DFT results

Formula  Space group  Functional  ħω_p [eV]  √⟨v_F²⟩ [×10⁵ m/s]  Bulk resistivity × electron mean free path [×10⁻¹⁶ Ω m²]  Minimum plasma energy ħω_p [eV]  Maximum plasma frequency [eV]  Resistivity × MFP along the best axis [×10⁻¹⁶ Ω m²]
orthorhombic PdRuW  Cmcm  DFT (r2SCAN)  4.32  3.75  10.8  2.87  5.81  5.91